Computed values

rev-vdW-DF2 gives the reaction NH* + O* → OH* + N* on Al/Co-terminated CoAl(110) (remark: this method missed its lab check) a reaction barrier referenced to the separately adsorbed reactants of 1.42 eV.

r2SCAN-D4//ωB97X-D3(BJ) predicts that the gas-phase electron-impact dissociative ionization WH2Cl + e⁻ → Cl⁺ + WH2 + 2e⁻ (remark: not checked against measurements) has a thermodynamic threshold (T = 0 K) of 17.54 eV.

r2SCAN+rVV10//rev-vdW-DF2 gives solid In(C12H22N3)(Me)2 (C12H22N3 has SMILES CN(C)Cc1ccc(CNC(C)(C)C)[n-]1) (molecular crystal, space group P21/c, 4 formula units per primitive cell, hypothetical packing copied from the Al analogue) (remark: the same calculation in rev-vdW-DF2 missed its lab check on differences between like compounds; the real compound may be bridged, and far less volatile) an E_sub (no ZPE or thermal corrections) of 129.4 kJ/mol and a molar enthalpy of sublimation at T = 298 K, taken as the electronic sublimation energy minus 2RT of 124.5 kJ/mol.

r2SCAN ΔSCF on r2SCAN+rVV10 geometries gives an O atom (bonded to C and Ti; one of 2 alike) of intact adsorbed Ti(OMe)4 on bare Si(100) slab with p(2×2) dimer buckling (coverage 0.85 per nm²) (remark: its lab check passed, but had no case like this; less sure, as electrons probably drifted into a level that the hole pulls down) an O 1s binding energy (referenced to the vacuum level of the adsorbate-free surface, calibrated to one measured line) of 536.76 eV.

transition-state theory on r2SCAN+rVV10 gives the reaction Ru(tmm)(CO)3 → Ru(tmm)(CO)2* + CO* (with further changes of bonds; Ru(tmm)(CO)3 = tricarbonyl(trimethylenemethane)ruthenium) on bare (001) face of TiSi2 in the C54 structure (Strukturbericht notation) (1.57 nm² cell, gas at 10 Pa) (remark: this method missed its lab check on sticking probabilities; a higher saddle may lie on the way; other bonds change too; the slab has a lower form; with estimated vibrations) a log10 of the frequency factor for reaction of the adsorbed molecule in s⁻¹ at 250 °C of 14.7 and a base-10 logarithm of the unimolecular rate constant from the adsorbed state in s⁻¹ at 250 °C of 8.0.

r2SCAN+rVV10 gives HF/TiN(111) (Ti-terminated, clean) (coverage 1.08 per nm², intact) (remark: this method missed its lab check; the slab's magnetism is unchecked; the slab's magnetism is probably much exaggerated; at best metastable, as a reacted form is lower in r2SCAN+rVV10) an E_ads (negative for stable adsorption) of -0.56 eV.

unimolecular rate theory on ωB97M(2)//PBE0-D3(BJ) gives gaseous AlH2(CH3O) (10 Pa in 100 Pa of N2) (remark: the same calculation in ωB97M-V missed its lab check on main-group rates) a log10 k_uni (k_uni in s⁻¹, summed over all one-step decomposition channels) at 100 °C of -14.5, a log10 k_uni (k_uni in s⁻¹, summed over all one-step decomposition channels) at 200 °C of -8.3, a log10 k_uni (k_uni in s⁻¹, summed over all one-step decomposition channels) at 300 °C of -4.5, a log10 k_uni (k_uni in s⁻¹, summed over all one-step decomposition channels) at 400 °C of -1.9 and a temperature needed for one-step unimolecular decomposition at a total rate of 0.01 s⁻¹ of 395 °C.

RPBE//rev-vdW-DF2 predicts that the reaction Ru(Cp)* → Ru(cyclo[CCHCHCHCH])* + H* on Ru/Si-terminated CsCl-type RuSi(110) (remark: this method puts whole depositions too far uphill) has a reaction energy with each species adsorbed separately of 0.98 eV.

DFT (PBEsol) predicts that Nb on Al's site in a stack of amorphous Al2O3 between Mo(110) electrodes (2.4 Å from the electrode's outer plane at interface 1, at a site bonded to 4 O, 8.9×10¹³ per cm²) (remark: one site in one model; includes another atom's leaving its site; includes a wider rearrangement of the stack; not checked against measurements) has a formation energy at the electrode's Fermi level (against bcc Nb and fcc Al) of 0.79 eV.

rev-vdW-DF2//r2SCAN+rVV10 gives the reaction BuCHCH2 → C6H12(CH3)* (in which the surface's Si-C bond parts, with what it took from the surface in brackets; BuCHCH2 = 1-hexene) on methylated amorphous SiO2 as a model for SiOCH, with 2.8 Si–CH3 nm⁻² and 1.4 OH nm⁻² (1.45 nm² cell) (remark: r2SCAN+rVV10 missed its lab check on barriers; one patch of a glass that a learned potential made; the slab may have a lower form) an activation energy Ea referenced to the adsorbed state of 3.51 eV and an apparent barrier (transition state vs. separated reactants) of 2.88 eV.

CCSD(T)//ωB97X-D3(BJ) predicts that the gas-phase formation of Ga(C2H5)2(CH3O) and C2H6 from Ga(C2H5)3 and CH3OH by protonolysis has a H(products) − H(reactants) at 298 K of -92.2 kJ/mol.

r2SCAN meta-GGA gives an O atom (neighbours Ga at 1.80 Å (which has 4 O), Ga at 1.92 Å (5 O), In at 2.05 Å (6 O); 3.41 Å from the defect) at an O vacancy (charge +2; the missing O was bonded to 2 Ga and 1 Zn; nearest metals Ga at 2.3 Å, Zn at 2.6 Å, Ga at 3.0 Å, Ga at 3.4 Å and Zn at 3.4 Å) in InGaZnO4 in the amorphous phase (remark: not checked against measurements; a learned potential made the glass; without the cell's charged background, about 0.2 eV higher per unit of positive charge; with the core hole its sign may differ) an initial-state O 1s core-level shift (CLS) from the mean O binding energy in the defect-free film of -0.62 eV and an O 1s binding energy shift without final-state effects, relative to the same atom in the absence of the defect of -0.49 eV.

ωB97M-V/C-PCM//B3LYP-D4 with no outer waters gives the formation of [MoF(OH)3(H2O)2] and H2O from [Mo(OH)4(H2O)2] and HF in aqueous solution (remark: not checked against measurements, and ωB97M-V/SMD's mean absolute error on binding constants is 8.1 log units) a decimal logarithm of the equilibrium constant K at 25 °C of 8.5.

r2SCAN meta-GGA gives missing O atom with H added, near the boundary of amorphous HfO2 on amorphous InGaZnO4 (1.0 Å into the amorphous InGaZnO4 from interface 1) (remark: one site in one model; the passivant doesn't stay bonded at the defect; includes a wider rearrangement of the stack; its depth differs with its charge; not checked against measurements) an E_bind of H (isolated-atom reference, positive = stable against loss of the atom), same charge +1 with and without the atom of 3.71 eV.

PBE0-D3(BJ) on r2SCAN+rVV10 geometries gives the reaction Si-CH3 + HF → Si-F + CH4 of one molecule with one Si-CH3 bond in OSG network (SiCOH) of composition Si27C18O45H54 with 1.5 silicon atoms per CH3 group (at one 1.83 Å bond picked for a low transition state, with the attacked Si bonded to 3 O and 1 C, and the leaving C to 3 H and 1 Si at angles of 109°, 110° and 113° to the bond) (remark: not checked against measurements; the glass is a bond-switching model) a pre-reactive complex energy relative to the separated reactants (free molecule and empty glass) of -0.29 eV.

r2SCAN + Landauer transport predicts that Mn at the Σ5 [001] symmetric tilt grain boundary with (210) boundary plane in fcc Ir (substituting for Ir, 6.05 solute atoms per nm²) (remark: this method missed its lab check on pure metals' clean boundaries; what a magnetic solute adds depends strongly on the functional; may not be converged) has a ΔRA relative to the clean boundary of 0.348 fΩ m², an areal resistance of 0.803 fΩ m², a mean probability of electron backscattering at the interface of 62.2 % and a conductance per area from the Landauer formula of 0.7749 ×10¹⁵ S/m².

ωB97M-V//ωB97X-D3(BJ) gives gaseous ICl2 (name: iodine dichloride) (remark: spin-contaminated) a chlorine 3p content of the orbital vacated by vertical electron removal of 50 %, an iodine 5p content of the orbital vacated by vertical electron removal of 46 % and an RMS radius of the orbital vacated by vertical ionization of 2.1 Å.

r2SCAN meta-GGA gives an aluminum monovacancy (V_Al) in HfAl (space group Cmcm, No. 63) (remark: this method missed its lab check on diffusion in compounds) an effective E_f of the defect in stoichiometric material at 300 °C of 2.27 eV.

r2SCAN-D4//ωB97X-D3(BJ) gives gaseous ZnMe(NHMe) (name: methyl(methylamido)zinc) (remark: not checked against measurements) a vertical ionization energy of 7.85 eV and an AIE of 7.67 eV.

r2SCAN-D4//ωB97X-D3(BJ) predicts that the gas-phase dissociative ionization e⁻ + SiEtCl2 → SiEtCl⁺ + Cl + 2 e⁻ (remark: not checked against measurements) has a thermodynamic threshold (T = 0 K) of 11.79 eV.

r2SCAN+rVV10 gives the etch step (*Ge)2(*GeH)GeH + H2O(g) + H2O(g) → (*Ge)2(*GeH)Ge(OH) + H2(g) + H2O(g) (H2O replacing H, with a second H2O as the proton's relay) on (100) germanium with a 2×1 dimer reconstruction and every dimer atom singly H-terminated (1.28 nm² cell) (remark: its k-points omit Γ, so the gap may be too wide) a bottom of the slab's unoccupied states relative to vacuum at the end of the step, with any evolved gas removed of -3.55 eV.

rev-vdW-DF2 predicts that one K atom on defect-free freestanding single-layer 1H-TaS2 (remark: not checked against measurements) has a through-sheet diffusion barrier from where the atom lands of 8.02 eV.

B3LYP-D4/C-PCM predicts that the second intermediate in the aqueous cleavage of the Si-O bond of SiF3-OSi(CH3)3 (a cluster model of a silylated oxide or low-k film) by HF (3 further explicit waters, etchant at 1 mol/L, associative path; at this point: adduct) has a Si–O distance to the leaving group of 1.871 Å.

r2SCAN+rVV10 gives the reaction Si-CH3 + H2S → Si-SH + CH4 of one molecule with one Si-CH3 bond in hydrogenated amorphous silicon carbonitride (a-SiCN:H, 39 at.% H, Si36N22C28H54 cell) (at one 1.86 Å bond picked as typical, with the attacked Si bonded to 2 N and 2 C, and the leaving C to 3 H and 1 Si at angles of 110°, 111° and 112° to the bond, at the transition state) (remark: the glass is a bond-switching model) a magnitude of the imaginary frequency with all other glass atoms fixed of 282 cm^-1, a leaving-group distance d(Si–C_lg) at the attacked Si of 2.24 Å, a distance between the attacked Si and the S of the molecule of 2.84 Å, a distance of the transferred hydrogen atom from the molecule's sulfur atom of 1.97 Å and a separation between the departing carbon and the hydrogen being transferred of 1.21 Å.

B2GP-PLYP-D3(BJ)//ωB97X-D3(BJ) gives dissociative electron capture by gaseous LuBr2 to give LuBr + Br⁻ (remark: not checked against measurements) a thermodynamic threshold (T = 0 K) of 0.52 eV.

scalar-relativistic LDA predicts that an isolated neutral F–Hg atom pair (lowest electronic state found, relative to the separate atoms) (remark: not checked against measurements) has a two-body interaction energy at 0.6 Å separation of 605.9 eV, a two-body interaction energy at 0.7 Å separation of 349.9 eV, a two-body interaction energy at 0.8 Å separation of 209.7 eV, a two-body interaction energy at 0.9 Å separation of 128.2 eV, a two-body interaction energy at 1 Å separation of 78.89 eV and a two-body interaction energy at 1.1 Å separation of 48.01 eV.

transition-state theory with Eckart tunneling on PBE0-D3(BJ)//ωB97X-D3(BJ) predicts that the gas-phase oxidative addition Mo(CH2CHCH2)Cp(CO) + HCl → MoH(CH2CHCH2)CpCl(CO) (remark: the same calculation in ωB97M-V missed its lab check on rates; part of the path wasn't followed, so the barrier may be higher; overstated, as the saddle lies below the reactants; may be far slower at low pressure) has a common logarithm of the high-pressure limiting rate coefficient in cm³ molecule⁻¹ s⁻¹ at 100 °C of -9.4, a common logarithm of the high-pressure limiting rate coefficient in cm³ molecule⁻¹ s⁻¹ at 200 °C of -9.4, a common logarithm of the high-pressure limiting rate coefficient in cm³ molecule⁻¹ s⁻¹ at 300 °C of -9.5 and a common logarithm of the high-pressure limiting rate coefficient in cm³ molecule⁻¹ s⁻¹ at 400 °C of -9.8.

HSE06 hybrid DFT gives O vacancy in the vicinity of the a-InGa3Zn2O8/a-HfO2 interface (2.0 Å into the amorphous HfO2 from interface 2, at a site bonded to 3 Hf) (remark: one site in one model; one charge is only metastable; a charge may be bound only by the small cell; this method missed its lab check) a +1/0 CTL referenced to the VBM of amorphous InGa3Zn2O8 of 3.83 eV, an Ec − E(+1/0), amorphous InGa3Zn2O8 of -0.97 eV, a +1/0 CTL referenced to the VBM of amorphous HfO2 of 3.75 eV and an Ec − E(+1/0), amorphous HfO2 of 1.80 eV.

transition-state theory on HSE06-D3(BJ)//r2SCAN+rVV10 gives the etch step (*N)SiF3 + MeOH(g) → *NH + SiF3(OCH3)(g) (MeOH breaking the last Si-N back bond; once the site has reacted with 2 HF; the site also has a dative bond) on β-phase Si3N4 (0001) surface functionalized with NH2 at 6.0 groups/nm² and NH at 6.0 groups/nm² (1.50 nm² cell) (remark: r2SCAN+rVV10 missed its lab check on barriers; the reference surface relaxed to a lower form) a log10 of the reaction rate per free site in s⁻¹ from the gas phase at 1 Torr and 25 °C of -7.5, a log10 of the reaction rate per free site in s⁻¹ from the gas phase at 1 Torr and 250 °C of -4.0, a log10 of the reaction rate per free site in s⁻¹ from the gas phase at 1 Torr and 600 °C of -1.9, a log10 of the rate constant in s⁻¹ for reaction from the adsorbed state at 25 °C of -5.7, a log10 of the rate constant in s⁻¹ for reaction from the adsorbed state at 250 °C of 1.4 and a log10 of the rate constant in s⁻¹ for reaction from the adsorbed state at 600 °C of 5.2.

RPBE on rescaled r2SCAN geometries predicts that an unsupported (110) film with a thickness of 1.17 nm, made of Ta (tantalum) (space group Im-3m, No. 229) (5 atomic layers, with 6.5 N atoms/nm² adsorbed in an ordered layer on the top face, 300 K, current along [1-1-1]) (remark: not checked against measurements) has a width-normalized ballistic conductance at ΔEF = -0.2 eV of 15.9 G₀/nm, a width-normalized ballistic conductance at ΔEF = -0.1 eV of 15.3 G₀/nm, a width-normalized ballistic conductance at ΔEF = +0.1 eV of 14.6 G₀/nm and a width-normalized ballistic conductance at ΔEF = +0.2 eV of 14.5 G₀/nm.

r2SCAN+rVV10//rev-vdW-DF2 gives (CH3)3CN-precovered Mo(110) (2.9 (CH3)3CN per nm²) with adsorbed H2 (1.75 nm² cell) (remark: the same calculation in rev-vdW-DF2 missed its lab check on clean surfaces; an adsorbed state may be short-lived; it may split as it lands) an adsorption energy (negative values indicate binding) of -0.48 eV.

harmonic transition-state theory on r2SCAN+rVV10//rev-vdW-DF2 gives the reaction Al(CH3)(Cp)* → Al(CH3)* + (Cp)* on Al-terminated θ-CuAl2(001) (remark: the same calculation in rev-vdW-DF2 missed its lab check on barriers; a bond is so stretched that an adsorbate may be little more than its pieces) a log10 of the forward rate constant in s⁻¹ at 200 °C of 12.2, a log10 of the forward rate constant in s⁻¹ at 300 °C of 12.2 and a log10 of the forward rate constant in s⁻¹ at 400 °C of 12.2.